Crystal & System & Method & Remark & XPS chemical shift ΔE_b of the Zn 2p level relative to its mean in the defect-free film [eV] \\
\hline
a-InGaZnO4 & Zn atom (with a share of the trapped electrons; neighbours O at 1.92 and 1.95 Å; nearest metal Ga at 2.40 Å; 4.44 Å from the defect) at an O vacancy holding one H (charge -1; as H on metal; the missing O was bonded to 2 Ga and 2 Zn; nearest metals Zn at 2.0 Å, Ga at 2.0 Å, Zn at 2.0 Å, Ga at 2.4 Å and Zn at 3.3 Å) & r2SCAN ΔSCF & not checked against measurements; a learned potential made the glass; metals trap two of the electrons, and in HSE06 such forms are almost never as stable as charge +1; without the cell's charged background, about 0.2 eV higher per unit of positive charge & 0.26 \\
amorphous InZnO_x (In/Zn = 1/3) & Zn atom (neighbours O at 2.04, 2.06, 2.06, 2.15 and 2.17 Å; nearest metal Zn at 2.66 Å), quenched sample no. 3, free of defects & HSE06 ΔSCF on r2SCAN geometries & not checked against measurements; a learned potential made the glass & 0.22 \\
amorphous GaZnO_x (Ga/Zn = 1/5) & Zn atom (neighbours O at 1.89, 1.93 and 1.99 Å; H at 1.81 Å; nearest metal Zn at 3.01 Å; 1.76 Å from the defect) at an O vacancy holding one H (charge -1; as H on metal; the missing O was bonded to 4 Zn; nearest metals Zn at 1.8 Å, Zn at 1.8 Å, Zn at 2.2 Å, Zn at 2.7 Å and Zn at 3.3 Å) & r2SCAN ΔSCF & not checked against measurements; a learned potential made the glass; metals trap two of the electrons, and in HSE06 such forms are almost never as stable as charge +1; without the cell's charged background, about 0.2 eV higher per unit of positive charge & 0.32 \\